Simulation summary

Q: What does r²SCAN give for Li2Ni3MnO8 (R-3m)?
A: The density is 4.74 g/cm³, the cohesive energy is 4.64 eV/atom and the states at Fermi level is 0.302 per eV per atom.

Q: What does r²SCAN give for the cesium aluminum fluoride Cs4Al3F13 (No. 123)?
A: The density is 4.48 g/cm³, the energy above competing phases is 39 meV/atom and the cohesive energy is 4.80 eV/atom.

Q: What does GGA-PBE give for Gd7Pd3 (P63mc)?
A: The density is 8.47 g/cm³, the energy above competing phases is -9 meV/atom, the cohesive energy is 4.23 eV/atom and the states at Fermi level is 1.23 per eV per atom.

Q: What does r²SCAN give for BrFN2Sr4 (No. 166)?
A: The density is 4.59 g/cm³ and the energy above competing phases is 6 meV/atom.

Task: estimate the r²SCAN+U result for the magnesium nickel oxide Mg3NiO4 (No. 13).
Answer: density 4.39 g/cm³ and energy above competing phases 8 meV/atom

Q: What does GGA-PBE give for the barium copper arsenide BaCu8As4 (No. 87)?
A: The density is 7.13 g/cm³, the energy above competing phases is -12 meV/atom, the cohesive energy is 3.45 eV/atom and the states at Fermi level is 0.32 per eV per atom.

Q: What does GGA-PBE give for B2OTi2Zr (No. 65)?
A: The density is 5.61 g/cm³, the cohesive energy is 6.85 eV/atom and the states at Fermi level is 0.37 per eV per atom.

Task: estimate the r²SCAN+rVV10 result for CsRb2K2Br5 (C2/m).
Answer: density 2.96 g/cm³, energy above competing phases 68 meV/atom and cohesive energy 3.10 eV/atom